DFT results

* Cl loss from SiCl<sub>4</sub>* to give SiCl<sub>3</sub>* and Cl* on the Si-terminated (110) facet of Mo<sub>3</sub>Si already carrying 8.9 C adatoms per nm², cell cross-section 1.35 nm^2: RPBE//rev-vdW-DF2 (remark: the surface itself rearranges; an adsorbed state may be short-lived; may include a further rebuilding of the surface; a lower path may have been missed) reverse activation barrier from the separately adsorbed products 1.96 eV
* dissociation of adsorbed CH<sub>3</sub>OH to adsorbed CH<sub>3</sub> and OH on the Ru(0001) surface with C<sub>2</sub>H<sub>5</sub> preadsorbed at a coverage of 5.9 nm⁻², cell cross-section 1.02 nm^2: RPBE//rev-vdW-DF2 (remark: the program warned about an electronic state; a lower path, on which other bonds change too, may exist) reverse activation barrier from the separately adsorbed products 2.31 eV, energy of the transition state relative to the gas-phase reactant 2.98 eV
* reaction Al(CH3)3* → Al(CH3)2* + CH3* on Al/Ni-terminated NiAl(110) precovered with 2.4 dmap per nm², 1.64 nm² cell, dmap: 1-dimethylamino-2-propoxide: rev-vdW-DF2 (remark: this method missed its lab check on clean surfaces' barriers; the layer rearranges into a higher form than its reference, and a lower one may exist; the layer rearranges into a lower form than its reference; the layer has a lower arrangement that the search missed; the saddle has no imaginary mode on a rigid slab) reverse activation barrier from the separately adsorbed products 0.57 eV